Formula	Space group	Method	net magnetization [Bohr magnetons per atom]
Fe3AlO6	R-3, no. 148	DFT (r2SCAN)	0.00
Rb2ThUO6	Fm-3m	DFT (r2SCAN)	0.00